amorphous SiOCN with 11% H (modelled as Si40O40N18C10H14), reaction Si-N + H2S → Si-SH + H-N of one molecule with one Si-N bond, at one 1.74 Å bond picked as typical, with the attacked Si bonded to 3 O and 1 N, and the leaving N to 1 H and 2 Si at angles of 107° and 139° to the bond
functional: r2SCAN+rVV10
remark: not checked against measurements; the glass is a bond-switching model
relative energy ΔE of the reactant complex (free gas + empty glass = 0): -0.43 eV

ZrSiO<sub>4</sub> with an amorphous structure, reaction Si-O + H2 → Si-H + H-O of one molecule with one Si-O bond, for one 1.59 Å Si–O bond chosen for a low-energy transition state, attacked Si bonded to 4 O, leaving O bonded to 1 Si and 1 Zr with a bond angle of 126°
functional: PBE0-D3(BJ) on r2SCAN+rVV10 geometries
remark: not checked against measurements; a learned potential made the glass; the search is unsure in glasses with a metal
relative energy ΔE of the reactant complex (free gas + empty glass = 0): -0.03 eV

amorphous ZnSnO3, reaction Sn-O + H2 → Sn-H + H-O of one molecule with one Sn-O bond, at one 1.96 Å bond picked for a low product, with the attacked Sn bonded to 5 O, and the leaving O to 1 Sn and 2 Zn at angles of 110° and 112° to the bond
functional: PBE0-D3(BJ) on r2SCAN+rVV10 geometries
remark: not checked against measurements; a learned potential made the glass; the search is unsure in glasses with a metal
relative energy ΔE of the reactant complex (free gas + empty glass = 0): 0.57 eV

GeS<sub>2</sub> with an amorphous structure, reaction S-S + HBr → S-Br + H-S of one molecule with one S-S bond, at one typical 2.06 Å bond, attacked S bonded to 1 S and 1 Ge, leaving S bonded to 1 S and 1 Ge at 102° to the bond
functional: PBE0-D3(BJ) on r2SCAN+rVV10 geometries
remark: not checked against measurements; a learned potential made the glass
relative energy ΔE of the reactant complex (free gas + empty glass = 0): -0.53 eV

amorphous InGaZnO4, reaction Ga-O + CH3OH → Ga-OCH3 + H-O of one molecule with one Ga-O bond, at one 1.91 Å bond picked for a low transition state, with the attacked Ga bonded to 5 O, and the leaving O to 2 Ga and 1 In at angles of 104° and 105° to the bond
functional: PBE0-D3(BJ) on r2SCAN+rVV10 geometries
remark: not checked against measurements; a learned potential made the glass; other bonds change too; the search is unsure in glasses with a metal
relative energy ΔE of the reactant complex (free gas + empty glass = 0): 0.48 eV

Hf<sub>2</sub>Si<sub>2</sub>O<sub>5</sub>N<sub>2</sub> with an amorphous structure, reaction Hf-O + H2 → Hf-H + H-O of one molecule with one Hf-O bond, at one 1.96 Å bond picked for a low transition state, with the attacked Hf bonded to 4 O and 2 N, and the leaving O to 1 Si and 1 Hf at an angle of 131° to the bond
functional: r2SCAN on r2SCAN+rVV10 geometries
remark: not checked against measurements; a learned potential made the glass; the search is unsure in glasses with a metal
relative energy ΔE of the reactant complex (free gas + empty glass = 0): 0.36 eV

hydrogenated amorphous silicon carbide (SiC:H) with 42% H (modelled as Si40C44H60), reaction Si-H + CH3OH → Si-OCH3 + H2 of one molecule with one Si-H bond, at one 1.49 Å bond picked for a low transition state, with the attacked Si bonded to 1 H and 3 C, and the leaving H to 1 Si
functional: PBE0-D3(BJ) on r2SCAN+rVV10 geometries
remark: not checked against measurements; the glass is a bond-switching model
relative energy ΔE of the reactant complex (free gas + empty glass = 0): -0.40 eV

Y<sub>2</sub>O<sub>3</sub> with an amorphous structure, reaction Y-O + NH3 → Y-NH2 + H-O of one molecule with one Y-O bond, attack on the Y of an YO6 unit at one 2.19 Å bond chosen for a low saddle point, leaving O shared by 3 Y at 113° and 124° to that bond
functional: r2SCAN on r2SCAN+rVV10 geometries
remark: not checked against measurements; a learned potential made the glass; other bonds change too; the search is unsure in glasses with a metal; includes a lasting rearrangement of the glass
relative energy ΔE of the reactant complex (free gas + empty glass = 0): -0.08 eV

GeO<sub>2</sub> with an amorphous structure, reaction Ge-O + HCl → Ge-Cl + H-O of one molecule with one Ge-O bond, local geometry of one site selected for a low transition state: Ge–O 1.75 Å, Ge–O–Ge 119°, 4 O nearest neighbours at the attacked Ge, 2 Ge at the leaving O
functional: r2SCAN on r2SCAN+rVV10 geometries
remark: not checked against measurements; a learned potential made the glass
relative energy ΔE of the reactant complex (free gas + empty glass = 0): -0.25 eV

amorphous SiOC (9 at.% C, no H, modeled as Si<sub>42</sub>C<sub>10</sub>O<sub>64</sub>), reaction Si-C + HCl → Si-Cl + H-C of one molecule with one Si-C bond, at a 1.89 Å scissile bond chosen as representative, where the attacked silicon has 2 O and 2 C ligands and the leaving carbon binds 4 Si, its other bonds at 84°, 103° and 112° to this one
functional: rev-vdW-DF2 on r2SCAN+rVV10 geometries
remark: not checked against measurements; the glass is a bond-switching model
relative energy ΔE of the reactant complex (free gas + empty glass = 0): 1.54 eV

amorphous HfSiO4, reaction Hf-O + CH3OH → Hf-OCH3 + H-O of one molecule with one Hf-O bond, at one 2.02 Å bond picked as typical, with the attacked Hf bonded to 6 O, and the leaving O to 3 Hf at angles of 113° and 147° to the bond
functional: r2SCAN+rVV10
remark: not checked against measurements; a learned potential made the glass; other bonds change too; the search is unsure in glasses with a metal
relative energy ΔE of the reactant complex (free gas + empty glass = 0): 0.06 eV

SiO<sub>2</sub> (amorphous, ordinary density, from bond switching), reaction Si-O + HBr → Si-Br + H-O of one molecule with one Si-O bond, for one representative 1.61 Å Si–O bond, attacked Si coordinated by 4 O, leaving O by 2 Si, Si–O–Si angle 146°
functional: r2SCAN on r2SCAN+rVV10 geometries
remark: not checked against measurements; the glass is a bond-switching model
relative energy ΔE of the reactant complex (free gas + empty glass = 0): 1.45 eV

porous organosilicate glass (SiCOH) with two methyl groups to three Si (modelled as Si27C18O45H54), reaction Si-CH3 + CH3OH → Si-OCH3 + CH4 of one molecule with one Si-CH3 bond, at one 1.83 Å bond picked as typical, with the attacked Si bonded to 3 O and 1 C, and the leaving C to 3 H and 1 Si at angles of 110°, 110° and 112° to the bond
functional: rev-vdW-DF2 on r2SCAN+rVV10 geometries
remark: not checked against measurements; the glass is a bond-switching model
relative energy ΔE of the reactant complex (free gas + empty glass = 0): -0.48 eV

TiO<sub>2</sub> with an amorphous structure, reaction Ti-O + H2S → Ti-SH + H-O of one molecule with one Ti-O bond, scission of a representative 2.17 Å bond, with 6 O around the attacked titanium and 3 Ti around the leaving oxygen, whose other bonds lie 102° and 112° from it
functional: r2SCAN+rVV10
remark: not checked against measurements; a learned potential made the glass; other bonds change too; the search is unsure in glasses with a metal; includes a lasting rearrangement of the glass
relative energy ΔE of the reactant complex (free gas + empty glass = 0): 3.59 eV

GeSe<sub>2</sub> with an amorphous structure, reaction Ge-Se + HF → Ge-F + H-Se of one molecule with one Ge-Se bond, for one representative 2.41 Å Ge–Se bond, attacked Ge coordinated by 4 Se, leaving Se by 2 Ge, Ge–Se–Ge angle 103°
functional: r2SCAN+rVV10
remark: not checked against measurements; a learned potential made the glass; includes a lasting rearrangement of the glass
relative energy ΔE of the reactant complex (free gas + empty glass = 0): -0.30 eV

Si<sub>28</sub>B<sub>6</sub>P<sub>4</sub>O<sub>75</sub> glass (a borophosphosilicate with Si, B and P in the atomic proportions 14:3:2), reaction B-O + H2S → B-SH + H-O of one molecule with one B-O bond, for one 1.37 Å B–O bond chosen for a low-energy transition state, attacked B bonded to 3 O, leaving O bonded to 1 B and 1 Si with a bond angle of 127°
functional: rev-vdW-DF2 on r2SCAN+rVV10 geometries
remark: not checked against measurements; the glass is a bond-switching model
relative energy ΔE of the reactant complex (free gas + empty glass = 0): -0.08 eV

Si<sub>36</sub>F<sub>8</sub>O<sub>68</sub> model of FSG (SiOF) containing 7 atom % F, reaction Si-F + H2S → Si-SH + HF of one molecule with one Si-F bond, one typical 1.58 Å bond, first coordination shell of the target Si: 1 × F at 1.58 Å and 3 × O at 1.60, 1.60, 1.62 Å, leaving F 1-fold coordinated by Si
functional: rev-vdW-DF2 on r2SCAN+rVV10 geometries
remark: not checked against measurements; the glass is a bond-switching model
relative energy ΔE of the reactant complex (free gas + empty glass = 0): -0.45 eV

carbon-doped oxide (SiCOH) with one CH3 per Si (amorphous Si<sub>22</sub>C<sub>22</sub>O<sub>33</sub>H<sub>66</sub> model), reaction Si-O + CH3OH → Si-OCH3 + H-O of one molecule with one Si-O bond, site selected for a low-energy activated complex, Si–O distance 1.63 Å, first shell of 3 O and 1 C for the attacked Si and 2 Si for the leaving O, Si–O–Si = 132°
functional: PBE0-D3(BJ) on r2SCAN+rVV10 geometries
remark: not checked against measurements; the glass is a bond-switching model
relative energy ΔE of the reactant complex (free gas + empty glass = 0): -0.49 eV

amorphous SiBCN network in which 8% of the atoms are hydrogen (simulation cell Si<sub>28</sub>B<sub>24</sub>N<sub>54</sub>C<sub>8</sub>H<sub>10</sub>), reaction B-C + HBr → B-Br + H-C of one molecule with one B-C bond, at one 1.61 Å bond picked for a low transition state and for a low product, with the attacked B bonded to 2 N and 1 C, and the leaving C to 4 B at angles of 109°, 111° and 118° to the bond
functional: r2SCAN+rVV10
remark: not checked against measurements; the glass is a bond-switching model; this glass's gap and easiest reactions may be those of defects
relative energy ΔE of the reactant complex (free gas + empty glass = 0): -0.76 eV

GeSe with an amorphous structure, reaction Ge-Se + H2O → Ge-OH + H-Se of one molecule with one Ge-Se bond, local geometry of one site selected for a low transition state: Ge–Se 2.52 Å, Ge–Se–Ge 89°, 3 Se nearest neighbours at the attacked Ge, 2 Ge at the leaving Se
functional: rev-vdW-DF2 on r2SCAN+rVV10 geometries
remark: not checked against measurements; a learned potential made the glass
relative energy ΔE of the reactant complex (free gas + empty glass = 0): -0.35 eV

silicon-rich amorphous SiN:H network in which H makes up 13% of the atoms (Si<sub>52</sub>N<sub>56</sub>H<sub>16</sub> cell), reaction Si-Si + H2 → Si-H + H-Si of one molecule with one Si-Si bond, for cleavage of one 2.26 Å bond chosen for its low TS energy, with attack on Si bound to 3 N and 1 Si, the leaving-group Si joined to 3 N and 1 Si at 96°, 109° and 122° to the cleaved bond
functional: r2SCAN+rVV10
remark: not checked against measurements; the glass is a bond-switching model
relative energy ΔE of the reactant complex (free gas + empty glass = 0): -0.15 eV

a-SiOₓ (x = 1.75, Si<sub>40</sub>O<sub>70</sub> model), reaction Si-Si + HCl → Si-Cl + H-Si of one molecule with one Si-Si bond, at a 2.29 Å bond chosen as representative, where the Si under attack is bound to 3 O and 1 Si and the departing Si to 3 O and 1 Si, the latter's back bonds at 108°, 109° and 111° to the bond
functional: r2SCAN+rVV10
remark: not checked against measurements; the glass is a bond-switching model
relative energy ΔE of the reactant complex (free gas + empty glass = 0): -0.43 eV

amorphous MgSiO3, reaction Si-O + HBr → Si-Br + H-O of one molecule with one Si-O bond, at one 1.64 Å bond picked for a low transition state, with the attacked Si bonded to 4 O, and the leaving O to 1 Si and 2 Mg at angles of 116° and 134° to the bond
functional: rev-vdW-DF2 on r2SCAN+rVV10 geometries
remark: not checked against measurements; a learned potential made the glass; other bonds change too; the search is unsure in glasses with a metal
relative energy ΔE of the reactant complex (free gas + empty glass = 0): 1.17 eV

As<sub>2</sub>Se<sub>3</sub> with an amorphous structure, reaction Se-Se + H2O → Se-OH + H-Se of one molecule with one Se-Se bond, at one 2.36 Å bond picked for a low product, with the attacked Se bonded to 1 Se and 1 As, and the leaving Se to 1 Se and 1 As at an angle of 108° to the bond
functional: PBE0-D3(BJ) on r2SCAN+rVV10 geometries
remark: not checked against measurements; a learned potential made the glass
relative energy ΔE of the reactant complex (free gas + empty glass = 0): -0.50 eV

La<sub>2</sub>Hf<sub>2</sub>O<sub>7</sub> with an amorphous structure, reaction Hf-O + H2 → Hf-H + H-O of one molecule with one Hf-O bond, at one 2.15 Å bond picked for a low transition state and for a low product, with the attacked Hf bonded to 6 O, and the leaving O to 2 Hf and 2 La at angles of 90°, 123° and 126° to the bond
functional: rev-vdW-DF2 on r2SCAN+rVV10 geometries
remark: not checked against measurements; a learned potential made the glass; other bonds change too; the search is unsure in glasses with a metal; the energy may include a settling of the glass
relative energy ΔE of the reactant complex (free gas + empty glass = 0): 0.51 eV

hydrogenated a-C containing 36 atom % H (C<sub>96</sub>H<sub>54</sub> supercell), reaction C=C + HBr → C(Br)-CH of one molecule with one C=C bond, at one 1.34 Å bond picked as typical, with the attacked C bonded to 1 H and 2 C, and the double bond's other C to 3 C at angles of 113° and 127° to the bond
functional: r2SCAN+rVV10
remark: not checked against measurements; the glass is a bond-switching model
relative energy ΔE of the reactant complex (free gas + empty glass = 0): -0.11 eV